Computed values

transition-state theory on r²SCAN+rVV10 run on α-cristobalite SiO2(101) with 4.9 single silanols per nm², reaction O-H* + SiHMe(OEt)2 → O-SiHMe(OEt)* + EtOH (first ligand exchange), 1.63 nm² cell (remark: this method missed its lab check on barriers) finished: log10 of the rate constant of crossing the barrier in s⁻¹ (from the adsorbed state, 100 °C) = -2.1, log10 of the rate constant of crossing the barrier in s⁻¹ (from the adsorbed state, 200 °C) = 1.0, log10 of the rate constant of crossing the barrier in s⁻¹ (from the adsorbed state, 300 °C) = 3.1, log10 of the rate constant of crossing the barrier in s⁻¹ (from the adsorbed state, 400 °C) = 4.5